Crystal & System & Functional & Result \\
\hline
gaseous PN & name: phosphorus mononitride & ωB97M-V//ωB97X-D3(BJ) & N 2p character of the orbital vacated on vertical ionization 65 %; N 2s character of the orbital vacated on vertical ionization 13 %; P 3p character of the orbital vacated on vertical ionization 12 %; P 3s character of the orbital vacated on vertical ionization 5 %; vacated-MO fraction outside the free atoms' occupied AO shells (vertical ionization) 4 %; RMS radius of the orbital vacated by vertical ionization 1.3 angstrom \\
gaseous Bi(NH2)3 & name: triamidobismuth & ωB97M-V//ωB97X-D3(BJ) & N 2p character of the orbital vacated on vertical ionization 75 %; Bi 6p character of the orbital vacated on vertical ionization 14 %; Bi 6s character of the orbital vacated on vertical ionization 7 %; RMS radius of the orbital vacated by vertical ionization 2.1 angstrom \\